DFT results

When MgMo2O7 (space group P21/c) is calculated with HSE, the wavenumber of the most intense infrared band (HSE06) is 798 1/cm, the maximum IR mode intensity calculated with HSE06 is 1663 km/mol per formula unit, the HSE06 total integrated infrared absorption intensity per unit volume is 45.56 km/mol per Å³, the fraction of the total IR intensity in the strongest line (HSE06) is 22 % and the frequency of the highest optical mode at Γ calculated with the HSE06 hybrid functional, neglecting LO–TO splitting is 1064 1/cm.